First-principles data

Within r2SCAN, MgSbTe<sub>2</sub>Cl in C2/m, monoclinic (remark: doubtful) is found to have an electron effective mass of 0.27 electron masses. silicon carbide in P3m1, trigonal was studied in MN12-SX, where its electron effective mass equals 0.36 electron masses. In experiments on SiC (phase not stated), the electron mass is 0.6 m_e (mean value).